Simulation summary

BaMgPH (space group P3m1) was studied in PET-OMat-S (machine-learned potential), where its incompressibility equals 39 GPa.
Within HISS, CsClF6 (space group R-3m) is found to have an incompressibility of 9 GPa.
CaMn3O6 (space group R3) was studied in PET-OMat-S (machine-learned potential), where its incompressibility equals 136 GPa.
Within PBEsol, Li2MgHfSe4 (space group P2/m) is found to have an incompressibility of 48 GPa.
CsSeO4 (space group P-1) was studied in MACE-MPA-0 (machine-learned potential), where its incompressibility equals 11 GPa.
Sc2Mn2Al (space group Immm) was studied in MACE-MPA-0 (machine-learned potential), where its incompressibility equals 86 GPa.
Within PBEsol, K2CuI (space group Cmcm) is found to have an incompressibility of 10 GPa.
Within PBEsol, Nb6Mo (space group C2/m) is found to have an incompressibility of 193 GPa.
Within PET-OMAD-S (machine-learned potential), ordered In0.5Al0.5P0.25Sb0.75 (space group P3m1) is found to have an incompressibility of 50 GPa.
GaGeSb (space group P-3m1) was studied in LDA, where its incompressibility equals 58 GPa.
Within HSE06, MoRu4Co (space group R3) is found to have an incompressibility of 303 GPa.
Within HSE06, CrRh (space group P4/mmm) is found to have an incompressibility of 299 GPa.
Within PBEsol, WNi (space group P4/mmm) is found to have an incompressibility of 285 GPa.
Within EAM (force field), FePdNi (space group I4mm) is found to have an incompressibility of 149 GPa.
Y3PtZn2 (space group P4/mmm) was studied in HSE06, where its incompressibility equals 76 GPa.
Within HSE12, LaYBi2 (space group R-3m) is found to have an incompressibility of 55 GPa.